Simulation summary

Within DFT-r2SCAN, monoclinic Cu2ZnGeTe2S2 (#5) is found to have an electronic part of the relative permittivity at the r²SCAN level of 11.83.
hexagonal LuPb2 (#191) was studied in DFT-r2SCAN, where its magnetic moment equals 0.00 μB/atom.